1. wurtzite zinc oxide, defect pair of an Ag substitutional on Zn and a Si substitutional on Zn, charge +2, spin 1/2, about C1 symmetry, nucleus: Zn with 4 O at 1.96 to 2.02 Å, 2.95 Å from the atom with the most spin: HSE06 hybrid DFT C_Q(⁶⁷Zn) 9.47 MHz, electric field gradient asymmetry parameter 0.47, atomic spin population (Voronoi partitioning) 0.005 electrons, spin-up minus spin-down s occupation in the atom's PAW sphere -0.001 electrons, integrated p spin density inside the atomic PAW sphere -0.001 electrons, d-projected spin magnetization within the atom's PAW sphere 0.007 electrons
2. β-gallium(III) oxide, defect pair of a N substitutional on O and a Zn substitutional on Ga, charge +3, spin 1/2, on the Ga site with 4 O at a mean 1.84 Å and the O site with 3 Ga at a mean 1.91 Å, about Cs symmetry, nucleus: Zn with 3 O at 1.85 to 1.92 Å, part of the defect, 2.35 Å from the atom with the most spin: r²SCAN on HSE06 geometries C_Q(⁶⁷Zn) 57.5 MHz, atomic spin population (Voronoi partitioning) 0.022 electrons